{"compound": "Si", "system": "V(Si)-N(Si) pair, charge 0, spin 1/2, about Cs symmetry, nucleus: Si with 3 Si at 2.36 to 2.48 Å, 3.65 Å from the atom with the most spin, mean of 2 alike", "method": "PBEsol on HSE06 geometries", "net unpaired spin inside the atomic Voronoi polyhedron [electrons]": 0.036}
{"compound": "4H-SiC", "system": "O(i)-O(C) pair, 4H polytype, charge +1, spin 1/2, on the hexagonal site of C, about Cs symmetry, nucleus: Si with 4 C at 1.88 to 1.90 Å, 3.05 Å from the atom with the most spin, mean of 2 alike", "method": "r2SCAN on HSE06 geometries", "remark": "this charge is never the stable one", "net unpaired spin inside the atomic Voronoi polyhedron [electrons]": 0.008}